Simulation summary

B3LYP-D4/C-PCM run on the aqueous cleavage of the Ge-H bond of Ge(SiH3)3-H (a cluster model of SiGe) by HF2⁻ with NH4⁺, 3 further explicit waters, etchant at 1 mol/L, its parts already together, direct path with no adduct (remark: this method missed its lab check; ωB97M-V's barriers for Ge and SiGe are far above those from measured etch rates) finished: free energy difference at 25 °C between the two points that fix the ωB97M-V barrier (upper minus lower) = 136.7 kJ/mol
B3LYP-D4/C-PCM run on aqueous cleavage of the Si-Si bond of SiH(OSiH3)(SiH3)-SiH3 (a cluster model of silicon's native oxide) by acid hydrolysis with H3O⁺, direct mechanism with no adduct intermediate, 3 additional explicit waters, etchant concentration 1 mol/L (remark: this method missed its lab check; probably too high, as the hydronium must stay beside the bond) finished: free energy difference at 25 °C between the two points that fix the ωB97M-V barrier (upper minus lower) = 179.3 kJ/mol
B3LYP-D4/C-PCM run on aqueous cleavage of the Si-N bond of SiCl(OH)2-NHSiH3 (a cluster model of nitride with leftover Cl) by OH⁻ with N(CH3)4⁺, microsolvated by 3 additional H2O, c(preassociated etchant) = 1 mol/L, associative path (remark: this method missed its lab check; ωB97M-V's Si-N barriers are far below those from measured etch rates) finished: free energy difference at 25 °C between the two points that fix the ωB97M-V barrier (upper minus lower) = 61.2 kJ/mol
B3LYP-D4/C-PCM run on the aqueous cleavage of the Si-N bond of Si(CH3)(NH2)2-NHSiH3 (a cluster model of SiCN) by water (helped by NH3), 3 further explicit waters, etchant at 1 mol/L, associative path (remark: this method missed its lab check; ωB97M-V's Si-N barriers are far below those from measured etch rates) finished: free energy difference at 25 °C between the two points that fix the ωB97M-V barrier (upper minus lower) = 88.6 kJ/mol
B3LYP-D4/C-PCM run on aqueous silicon–hydrogen bond oxidation in the Si(GeH₃)₃–H cluster model of SiGe with H₂SO₅ as the oxidant, microsolvated by 3 additional waters, 1 M etchant with its components preassociated, oxidation in a single step (remark: this method missed its lab check; B3LYP-D4 and ωB97M-V disagree, so the saddle may be misplaced) finished: free energy difference at 25 °C between the two points that fix the ωB97M-V barrier (upper minus lower) = 98.9 kJ/mol
B3LYP-D4/C-PCM run on water-induced Al–N bond scission in aqueous Al(OH)₂(H₂O)-NH₂ (a molecular model of AlN), 3 extra explicit H2O, pure water, hydrolysis reaction (remark: this method missed its lab check; the metal has fewer neighbors than in many solids, so may react far more easily than its film; the metal may hold too few waters; ωB97M-V's barriers on metals are below measured ones) finished: free energy difference at 25 °C between the two points that fix the ωB97M-V barrier (upper minus lower) = 33.4 kJ/mol
B3LYP-D4/C-PCM run on OH⁻-mediated Ge–O bond scission in the GeO₂ model cluster Ge(OH)₃-OGe(OH)₃ in water, 4 additional explicit water molecules, 1 M etchant, associative mechanism (remark: this method missed its lab check) finished: free energy difference at 25 °C between the two points that fix the ωB97M-V barrier (upper minus lower) = 28.6 kJ/mol
B3LYP-D4/C-PCM run on Si–O bond cleavage in SiF₃-OH by H₃PO₄ with H₃O⁺ in aqueous solution, microsolvated by 3 additional H2O, c(preassociated etchant) = 1 mol/L, associative path (remark: this method missed its lab check) finished: free energy difference at 25 °C between the two points that fix the ωB97M-V barrier (upper minus lower) = 34.7 kJ/mol
B3LYP-D4/C-PCM run on aqueous reaction of H₂O₂ with GeH₂(GeH₃)-GeH₃ (a model cluster for germanium) that oxidizes the Ge–Ge bond, 1 additional explicit water molecule(s), etchant 1 mol/L, single-step oxidation (remark: this method missed its lab check; ωB97M-V's barriers for Ge and SiGe are far above those from measured etch rates) finished: free energy difference at 25 °C between the two points that fix the ωB97M-V barrier (upper minus lower) = 173.9 kJ/mol
B3LYP-D4/C-PCM run on the aqueous cleavage of the Sn-O bond of SnF3-OSi(OH)3 (a cluster model of a silicate of Sn) by acid hydrolysis with H3O⁺, 3 further explicit waters, etchant at 1 mol/L, hydrolysis (remark: this method missed its lab check; the metal has fewer neighbors than in many solids, so may react far more easily than its film; the metal may hold too few waters; ωB97M-V's barriers on metals are below measured ones; forms with a further bridge, which can be much lower, were left out) finished: free energy difference at 25 °C between the two points that fix the ωB97M-V barrier (upper minus lower) = 65.2 kJ/mol
B3LYP-D4/C-PCM run on the aqueous cleavage of the Si-N bond of SiF3-NHBH2 (a cluster model of SiBN) by H3PO4, 3 further explicit waters, etchant at 1 mol/L, associative path (remark: this method missed its lab check; ωB97M-V's Si-N barriers are far below those from measured etch rates) finished: free energy difference at 25 °C between the two points that fix the ωB97M-V barrier (upper minus lower) = 51.1 kJ/mol
B3LYP-D4/C-PCM run on aqueous-phase scission of the indium–phosphorus bond in In(OH)₂(H₂O)-PH₂ (a molecular model for InP) by HF, microsolvated by 2 extra waters, 1 mol/L etchant, metal binds the entering ligand first (remark: this method missed its lab check; the metal has fewer neighbors than in many solids, so may react far more easily than its film; the metal may hold too few waters; ωB97M-V's barriers on metals are below measured ones) finished: free energy difference at 25 °C between the two points that fix the ωB97M-V barrier (upper minus lower) = 96.2 kJ/mol
B3LYP-D4/C-PCM run on aqueous cleavage of the Si-O bond of Si(OH)3-OC(O)CH3 (a cluster model of deposited SiO2) by F⁻, 3 additional explicit water molecules, 1 M etchant, associative mechanism (remark: this method missed its lab check) finished: free energy difference at 25 °C between the two points that fix the ωB97M-V barrier (upper minus lower) = 34.1 kJ/mol
B3LYP-D4/C-PCM run on the aqueous cleavage of the Al-O bond of Al(OH)2(H2O)-OSi(OH)3 (a cluster model of a silicate of Al) by HCl, 3 further explicit waters, etchant at 1 mol/L, its parts already together, a path on which the metal first binds the new group (remark: this method missed its lab check; the metal has fewer neighbors than in many solids, so may react far more easily than its film; the metal may hold too few waters; ωB97M-V's barriers on metals are below measured ones; forms with a further bridge, which can be much lower, were left out) finished: free energy difference at 25 °C between the two points that fix the ωB97M-V barrier (upper minus lower) = 49.2 kJ/mol
B3LYP-D4/C-PCM run on the aqueous cleavage of the Ge-Ge bond of GeH2(GeH3)-GeH3 (a cluster model of germanium) by HF, 4 further explicit waters, etchant at 1 mol/L, direct path with no adduct (remark: this method missed its lab check; a structure keeps a stray imaginary mode; ωB97M-V's barriers for Ge and SiGe are far above those from measured etch rates) finished: free energy difference at 25 °C between the two points that fix the ωB97M-V barrier (upper minus lower) = 161.8 kJ/mol
B3LYP-D4/C-PCM run on aqueous cleavage of the Ge-O bond of Ge(GeH3)3-OH (a cluster model of germanium) by OH⁻, 3 additional explicit water molecules, 1 M etchant, associative mechanism (remark: this method missed its lab check; rough, as its top isn't a saddle) finished: free energy difference at 25 °C between the two points that fix the ωB97M-V barrier (upper minus lower) = 46.5 kJ/mol